DFT results

compound, space group, case, functional, remark, result
spinel Mn2MgO4, "I4_1/amd, no. 141", -, r2SCAN, -, particle elongation (Gibbs–Wulff construction) 1; equilibrium morphology flatness 1.44; surface energy weighted by Wulff facet area fractions 1.26 J m-2; formation energy of a 5 nm nanoparticle -2.242 eV per atom; contribution of {001} to the surface area of the equilibrium crystal shape (ECS) 32.1 %
titanium aluminum boride Ti2AlB6, "P6/mmm, no. 191", -, r2SCAN, -, elastic shear modulus 191 GPa; modulus of elasticity in tension 451 GPa
barium neodymium copper oxide BaNd2CuO5, "P4/mbm, no. 127", "neutral V_O center, oxygen-rich environment", r2SCAN, -, defect formation energy 4.4 eV
Pb3TiO5, P21, K on Pb's site, "r2SCAN, against HSE06's band edges", -, "acceptor transition level relative to the valence band maximum 0.64 eV; ionization energy of the deepest defect level, measured from the nearer band edge 0.64 eV"
Ag16Mg7ZnGe8O32, I-4, (213) surface, r2SCAN, perhaps lowered by a distortion, surface energy γ 1.0 J m-2
strontium copper silicide Sr2CuSi, "R3m, no. 160", -, r2SCAN, -, formation energy -0.4 eV per atom
ordered Hf0.5Ti0.5Pd3, "P6_3/mmc, no. 194", S_i center, r2SCAN, -, S–host binding energy for a single guest atom -1.73 eV; excess volume of the cell with one added S atom over the pristine cell 22.1 Å³; Δμ_tot of the cell upon incorporation of a single S atom 0.00 μB
BaGaBi2, C2/c, -, r2SCAN+rVV10, -, magnetization M 0.0 μB per atom